r²SCAN predicts that a Mo-on-Nb substitution in Nb1 Pb2 (P6_222) (Mo doping level: 11.1%) has a lattice parameter along the a axis of 5.609 Å, a c of 7.612 Å, a mean dopant–neighbour distance over the 10 closest atoms of 3.123 Å and a relative change in volume per atom of -0.486 %.
GGA-PBEsol gives Ta substituting for Hf (site 1 of 2) in Hf2ZrTiO8 (Pm) (1 in 4) a lattice parameter along the a axis of 5.698 Å, a unit cell dimension b of 3.377 Å, a c of 7.289 Å, a mean dopant–neighbour distance over the 7 closest atoms of 2.068 Å and a relative change in volume per atom of -0.498 %.
GGA-PBE predicts that a Ga-on-Fe substitution in Al9 Ba1 Fe2 (P6/mmm) (1 in every 4 substituted) has a lattice parameter along the a axis of 8.024 Å, a c of 4.037 Å, a mean dopant–neighbour distance over the 9 closest atoms of 2.633 Å and a relative change in volume per atom of 3.048 %.
GGA-PBEsol gives Ga2 Li1 Pt1 (Fm-3m) a lattice parameter along the a axis of 6.098 Å. Experimentally, Ga2 Li1 Pt1 (Fm-3m) has a = 6.055 Å (filled CaF2 type).